GaTeCl in Pnnm, orthorhombic, two-dimensional crystal, 3 layers
functional: PBE+D3(BJ)
electron affinity (EA): 4.27 eV

ordered In$_{0.5}$Ga$_{0.5}$P$_{0.5}$As$_{0.5}$ in Pmm2, orthorhombic, neutral P on the As site, 32-atom cell, from the pure elements
functional: LDA
remark: doubtful: it includes the strain energy of another functional's geometry
ΔE$_{f}$: -0.04 eV

(110) B2 TiFe surface, 8.2 Å film
functional: EAM (force field)
γ$_{surf}$: 1.79 J/m2

ordered Hf$_{0.75}$Zr$_{0.25}$S$_{0.25}$Se$_{1.75}$ in Cm, monoclinic, two-dimensional crystal, 2 layers
functional: PBE
m$_{e}$*: 0.32 m_e

K2SeBr3Cl3 in R-3m
functional: r²SCAN+D3(BJ)
ΔH$_{f}$: -1.27 eV atom⁻¹

(10$\bar{1}$0) ordered In$_{0.5}$Ga$_{0.5}$AlO$_{3}$ surface in P$\bar{3}$m1, trigonal, 11.0 Å film
functional: HSE06@PBE
calculated E$_{g}$ (direct): 3.301 eV

(11$\bar{2}$0) ordered In$_{0.5}$Al$_{0.5}$N surface in P3m1, trigonal, 10.0 Å film
functional: PBEsol+D3
ionization energy: 5.26 eV

Ca$_{2}$NCl in P$\bar{3}$m1, trigonal, S incorporated on the N sublattice, 1 in 9
functional: PBE
cell parameter a: 3.664 angstrom
c: 6.906 angstrom
⟨d⟩ from the doped site to its 6 NNs: 2.689 angstrom
atomic volume change ΔΩ/Ω$_{0}$: 2.819 %